initially bare Cu2O(111), after adsorbing 7.3 HCl per nm², 1.24 nm² cell | r2SCAN+rVV10 (remark: a rebuilt layer, which a real surface needn't reach; from a provisional projection) | mean Cu–Cu back-bond ICOHP before modification (intact bonds, lifted surface Cu bonded to 3 added Cl) -0.74 eV | average ICOHP of the intact back bonds to Cu after modification, for a lifted surface Cu atom bonded to 3 added Cl -0.43 eV